First-principles data

Cs2PbS2O8 (R-3m) was studied in MACE-MPA-0 (machine-learned potential), where its formation energy from the elements equals -1.83 eV per atom. ordered HgAs1.5P0.5 (Pc) was studied in PBEsol, where its formation energy from the elements equals 0.07 eV per atom. Within PBEsol, Rb2SnBr6 (I4/m) is found to have a formation energy from the elements of -1.36 eV per atom. Within BEEF-vdW, KNbSe2 (P63/mmc) is found to have a formation energy from the elements of -0.97 eV per atom. HgAlTlSnBr4 (Cm) was studied in r²SCAN, where its formation energy from the elements equals -0.69 eV per atom. Within PET-MAD-S 1.6 (machine-learned potential), In2GaAsP2 (Imm2) is found to have a formation energy from the elements of -0.41 eV per atom. Within MACE-MPA-0 (machine-learned potential), SrCa3SiGeO8 (C2) is found to have a formation energy from the elements of -2.94 eV per atom. Co2AlGe2 (P-3m1) was studied in rSCAN, where its formation energy from the elements equals -0.19 eV per atom. Within r²SCAN, CuGa3Sb2Te2 (P-4m2) is found to have a formation energy from the elements of -0.28 eV per atom. Cs2ZnCl3F2 (Amm2) was studied in optB88-vdW, where its formation energy from the elements equals -2.10 eV per atom. HfNb2Ni6Ga3 (Immm) was studied in r²SCAN, where its formation energy from the elements equals -0.43 eV per atom. LaPtGe2Si (I4mm) was studied in r2SCAN+SOC, where its formation energy from the elements equals -0.82 eV per atom. Within r²SCAN, ZrAu (Pmma) is found to have a formation energy from the elements of -0.54 eV per atom. Within r²SCAN, LaCu2GaGe (I4mm) is found to have a formation energy from the elements of -0.56 eV per atom. Within PBEsol+D3(BJ), Cs2SICl3Br2 (Fmm2) (remark: doubtful: it includes the strain energy of another functional's geometry) is found to have a formation energy from the elements of -1.21 eV per atom. Sr2Si3Al5 (P-4m2) was studied in GAM (remark: doubtful: it relaxed to a cell whose proportions differ from the given one's by over 8%), where its formation energy from the elements equals 0.21 eV per atom.